At the r2SCAN+U level, HgNiMn2O6 in R-3 shows a V/N of 10.6 Å³/atom.
According to r²SCAN, TaCu3Po4 in P-43m (temperature: 300) has a max. principal κ_L (300 K, BTE, r2SCAN) of 3.06 W/mK, a r2SCAN-BTE orientationally averaged lattice thermal conductivity at 300 K in the isotopically pure limit of 3.07 W/mK, a four-phonon contribution to the total scattering rate of heat-carrying phonons at 300 K (BTE, r2SCAN) of 11.0 %, a phonon mean free path at 50% cumulative lattice thermal conductivity at 300 K (BTE, r2SCAN) of 64.4 nm, a lattice thermal conductivity κ_a at 300 K from r2SCAN BTE calculations of 3.06 W/mK and a b-axis κ_l at T = 300 K obtained by solving the BTE with the r²SCAN functional of 3.06 W/mK.
At the r²SCAN level, B20 rhodium germanide shows a modulus of rigidity of 52 GPa and a modulus of elasticity of 133 GPa.
According to Boltzmann transport with scattering in proportion to the density of states (r2SCAN's bands fitted to HSE06's, with spin-orbit coupling), Cs2NaNi3RhTe6 in R-3m (temperature: 300, bands: hse06, doping: 19) has a Seebeck coefficient α at 300 K for 10¹⁹ cm⁻³ electron doping with relaxation time τ ∝ 1/DOS of -358 μV/K and a S (p = 10¹⁹ cm⁻³, T = 300 K, 1/τ ∝ DOS) of 452 μV/K.
At the r2SCAN+rVV10 level, Ba6CoSc2Ta3O18 in R-3m shows a V/N of 14.0 Å³/atom.
According to r²SCAN, half-Heusler ZrPdPb has a bulk modulus of 119 GPa.
According to GGA-PBEsol, Ba13Sn5Te12 in P-3m1 has a modulus of rigidity of 18 GPa and a modulus of elasticity of 46 GPa.
According to HSE, YCrS3 in Pnma has a calculated E_g^dir of 1.15 eV and a calculated fundamental gap including spin–orbit effects of 1.14 eV.
According to r²SCAN, ZrTi5C3 in C2/m has a formation energy from the elements of -0.68 eV atom⁻¹.
According to G0W0 with spin-orbit coupling, ZnBPO in R3m has a calculated E_gap of 1.38 eV.
At the r²SCAN level, Na3BaTa4O12 in Im-3 shows a formation energy from the elements of -2.96 eV atom⁻¹.
According to r²SCAN, Ca4TlSn3 in P4/mmm has a formation energy from the elements of -0.62 eV atom⁻¹.
According to r2SCAN+rVV10, Cs3BiSe3 in P213 has a formation energy from the elements of -1.15 eV atom⁻¹.
According to r²SCAN, Hf19N18 in R-3 has a calculated E_gap of 0.00 eV.
At the Boltzmann equation in PET-MAD, on a structure that the potential relaxed and DFT didn't level, Cu4TiTe2Se2 in P-4m2 (temperature: 300) shows a mean lattice thermal conductivity κ_L at 300 K (BTE, machine learning potential) of 2.68 W/mK, a lattice contribution to the thermal conductivity at 300 K, maximum over all directions (Boltzmann transport, machine-learnt potential) of 2.71 W/mK, a LTC in the most thermally resistive direction at 300 K from the phonon Boltzmann equation with MLIP force constants of 2.62 W/mK, an anisotropy factor κ_lat(max)/κ_lat(min) at T = 300 K from the BTE with MLIP force constants of 1.03, a direction-averaged LTC in the isotopically pure limit at 300 K (MLP-based phonon BTE) of 2.69 W/mK and an avg. phonon linewidth/frequency (300 K, BTE, ML potential) of 4.03 %.
According to HSE, BaSr3OTe3 in P4/nmm has a calculated E_gap of 2.27 eV.